First-principles data

We ran DFT-r2SCAN on the sodium beryllium phosphide NaBeP (space group No. 187) and found that its volume is 17.3 Å³ per atom.
When the (110) surface of Ni3CuAl2 (space group P4/mmm) (4.1 Å film) is calculated with DFT-PBEsol, the work function is 4.76 eV.
We ran DFT-HSE06 on the Li2PbGeS3Se(010) surface (space group No. 8) (18.4 Å film) and found that its theoretical band gap is 2.85 eV.
When a two-dimensional structure of TeAsI (space group No. 11) (2 layers) is calculated with r2SCAN+D3(BJ), the cleavage energy is 0.27 J/m².
We ran DFT-HSE06 on Zr4C2SbS (space group P-6m2) and found that its theoretical band gap is 0.00 eV.
When Mg2Au9Zn intermetallic (space group No. 123) is calculated with rev-vdW-DF2 (remark: doubtful), the density of states within about 0.4 eV of the Fermi level is 0.296 states/eV per atom.
When P(S) (site 2 of 3) in Cd3HgS3Te (space group No. 25) (1 in 12) is calculated with DFT-r2SCAN, the lattice constant a is 4.303 Å, the lattice constant b is 4.194 Å, the lattice constant c is 12.27 Å, the mean distance from the doped site to its 4 nearest neighbours is 2.469 Å and the change in volume per atom is -0.206 %.
When the (010) facet of lanthanum yttrium arsenide LaY5As6 (space group No. 12) (18.5 Å film) is calculated with optB88-vdW, the density of states within about 0.2 eV of the Fermi level is 0.222 states/eV per atom.
When Zr(La) in lanthanum palladium gold arsenide La2Pd3AuAs4 (space group No. 21) (1 in 6) is calculated with MS0 (remark: doubtful: it includes the strain energy of another functional's geometry), the substitution energy is 2.74 eV.
We ran DFT (LDA) on neutral V(Sr) in SrBiAsO5 (space group No. 2) (32-atom cell, from the pure elements) (remark: doubtful: it includes the strain energy of another functional's geometry) and found that its formation energy is 11.54 eV.
We ran SG4 on YLuN2 (space group P-3m1) and found that its elastic constant C33 is 356.9 GPa, its elastic constant C44 is 141.8 GPa and its Poisson's ratio (Hill average) is 0.188.
When the Na2CN2(100) surface (space group No. 12) (14.2 Å film) is calculated with DFT-HSE06, the mean distance to the nearest neighbour is 1.700 Å, the distance between the film's outermost nuclei is 13.39 Å and the shortest distance between two atoms is 1.226 Å.
We ran r2SCAN+SOC on neutral Hf(Ta) (site 5 of 5) in hafnium tantalum carbide HfTa7C8 (space group No. 10) (32-atom cell, from the pure elements) (remark: doubtful: it includes the strain energy of another functional's geometry) and found that its formation energy is -0.96 eV.
We ran rVV10 on a two-dimensional structure of Hf3Ti2S5Se5 (space group No. 8) (1 layer) and found that its electron affinity is 5.54 eV.
We ran DFT-r2SCAN on Hf(In) in B1 InAs (1 in 16) (remark: doubtful) and found that its substitution energy is -1.69 eV.
We ran DFT-r2SCAN on the (10-10) facet of titanium nickel silicide TiNiSi (space group No. 189) (10.5 Å film) and found that its mean distance to the nearest neighbour is 2.406 Å, its distance between the film's outermost nuclei is 9.408 Å and its shortest distance between two atoms is 2.308 Å.
We ran HSE12s on CaMg2Cu2 intermetallic (space group No. 12) and found that its theoretical band gap is 0.00 eV.
When the (010) surface of TaRu6Ga5 (space group Cmmm) (12.8 Å film) is calculated with DFT-PBEsol, the surface energy is 2.06 J/m².
When Zr6CuGa2 intermetallic (space group No. 189) is calculated with DFT-PBEsol, the formation energy is -0.34 eV per atom.
When Sn(S) in CdI2-type SiS2 (space group No. 164) (1 in 48) is calculated with rVV10, the theoretical widest gap near the Fermi level is 0.837 eV and the theoretical gap between filled and empty levels is 0.000 eV.
We ran HSE03 on Ge substituting for Ga in Cu2MnGaSe4 (space group I-42m) (1 in 4) and found that its net spin moment of the cell is 17 μB and its largest spin moment on one atom is 4.334 μB.
We ran DFT-r2SCAN on Cs4TeSSe4 (space group No. 8) and found that its electron effective mass is 0.57 electron masses.
When the (100) facet of cadmium mercury zinc selenide CdHgZn3Se5 (space group No. 44) (6.2 Å film) is calculated with HSE03, the theoretical smallest direct gap is 1.947 eV.
We ran r2SCAN+SOC on Zn(Ag) in AgCu3 intermetallic (space group No. 123) (25% Zn) and found that its density of states within about 0.4 eV of the Fermi level is 0.281 states/eV per atom.
We ran DFT-r2SCAN on Cl substituting for Ru in RuAl2 (space group Fddd) (1 in 8) (remark: doubtful: the moment doesn't fit the electron count, so bands are partly filled on this k-mesh) and found that its theoretical gap between filled and empty levels is 0.000 eV.
When neutral V(C) (4-fold site) in SnSi5C2Ge4 (space group No. 156) (36-atom cell, from the pure elements) is calculated with DFT-r2SCAN, the formation energy is 0.09 eV.
When Ti(Mo) (next to 8 Mo and 4 Ru) in Mo5Ru8Co intermetallic (space group No. 8) (1 in 15) is calculated with r2SCAN+rVV10, the density of states within about 0.4 eV of the Fermi level is 0.961 states/eV per atom.
We ran DFT-r2SCAN on Mg2Y2Rh4Sn3Si (space group Cm) and found that its density of states within about 0.4 eV of the Fermi level is 0.450 states/eV per atom and its energy of mixing from MgYRh2Sn2 and MgYRh2Si2 in the P-3m1 structure is 1.569 meV/atom.
We ran DFT (LDA) on neutral Ti(W) in hafnium tungsten titanium carbide Hf2WTiC4 (space group No. 160) (32-atom cell) and found that its density of states within about 0.4 eV of the Fermi level is 0.240 states/eV per atom.
We ran PET-OMat-S (machine-learned potential) on the (11-20) surface of MgYPt4Al2 (space group R-3m) (4.3 Å film) and found that its surface energy is 1.25 J/m².
We ran r2SCAN+rVV10 on a neutral Fe vacancy (site 2 of 2) in Fe6AlGe (space group P-6m2) (24-atom cell) and found that its density of states within about 0.4 eV of the Fermi level is 0.579 states/eV per atom, its spin polarisation near the Fermi level is -39.43 %, its net spin moment of the cell is 42.97 μB and its largest spin moment on one atom is 2.722 μB.
When neutral Si(Zn) in ZnSiN2 (space group No. 160) (28-atom cell, from the pure elements) is calculated with r2SCAN+D3(BJ), the formation energy is -0.70 eV.